First-principles data

Crystal; Method; Remark; Single-path hop rate of a step-attached adatom along the step foot at 25 °C [s⁻¹]; Single-path hop rate of a step-attached adatom along the step foot at 100 °C [s⁻¹]; Single-path hop rate of a step-attached adatom along the step foot at 250 °C [s⁻¹]; Single-path hop rate of a step-attached adatom along the step foot at 400 °C [s⁻¹]
single Ir adatom at an A-type step on Ir(111) with Zn in every other edge site; transition-state theory on RPBE with r2SCAN+rVV10's prefactor; "the same calculation in r2SCAN+rVV10 missed its lab check on barriers; the adatom is metastable, as it's lower once it enters or rearranges the surface; the added element's arrangement is assumed"; 4.9e-10; 1.3e-05; 1.4; 830
isolated Au adatom at a close-packed step edge of Mo(110); transition-state theory on r2SCAN+rVV10; "this method missed its lab check on barriers; the slab's magnetism may be an artefact"; 2.5e+07; 2.2e+08; 2.5e+09; 9.8e+09
isolated Ir adatom at a close-packed step edge of Rh(100); transition-state theory on RPBE with PBEsol's prefactor; the same calculation in r2SCAN+rVV10 missed its lab check on barriers; 0.023; 16; 29000; 1.8e+06
Cu adatom at a close-packed step on Cu(100) with Ge at alternate step-edge sites; transition-state theory on r2SCAN+rVV10; "this method missed its lab check on barriers; the added element's arrangement is assumed"; 830000; 1.8e+07; 6e+08; 4.2e+09
a single Ru adatom at an A step (with a square microfacet), with Sb in every third site of its edge, of Ru(0001); transition-state theory on r2SCAN+rVV10 with PBEsol's prefactor; "this method missed its lab check on barriers; the adatom is metastable, as it's lower once it enters or rearranges the surface; functionals disagree on its spin; the slab's magnetism may be an artefact; the added element's arrangement is assumed"; 7.3e-11; 3e-06; 0.55; 450
single Ir adatom at a close-packed step of fcc Co(100); transition-state theory on r2SCAN+rVV10 with RPBE's prefactor; "this method missed its lab check on barriers; the adatom is metastable, as it's lower once it enters or rearranges the surface"; 9400; 470000; 4e+07; 4.7e+08